Calculated properties

[r2SCAN and r2SCAN+rVV10] AgAlGeSe₄ in I4̄: ordinary refractive index = 2.558, refractive index nc (E ∥ c) = 2.591